DFT results

Ga4V2O9 [P-3c1]
functional: r2SCAN+U
energy offset ΔE to the next same-spin valence band: 0.00 eV

BaRuIn2Ga [P4/mmm, No. 123]
functional: r2SCAN meta-GGA
wavelength at the reflectance minimum: 410 nm
dip reflectivity R_dip: 43 %

MnWO4 [P21/c]
functional: r2SCAN+U
E above hull: 95 meV per atom
crystallographic density Dx: 7.19 g/cc
experiment: MnWO4 (huebnerite, P2/c): density = 7 g/cm³

C5H11Cl2O3V [P-1, No. 2]
functional: HSE06 hybrid DFT
calculated direct band gap: 3.54 eV
calculated band-gap energy (incl. SOC): 3.54 eV

Nb3Rh4Zn [Pmma, No. 51]
functional: r2SCAN meta-GGA
formation enthalpy: -0.46 eV per atom

ZnFeSnO4 [P4_122, No. 91]
functional: r2SCAN+U
atomic volume: 11.8 Å^3/atom

InGa2F9 [P321]
functional: r2SCAN meta-GGA
formation enthalpy: -2.85 eV per atom

Sc3Pd [Immm, No. 71]
functional: r2SCAN meta-GGA
reflectance (λ = 450 nm): 46 %
reflectance (λ = 550 nm): 53 %
reflectance (λ = 633 nm): 54 %
reflectance (λ = 650 nm): 55 %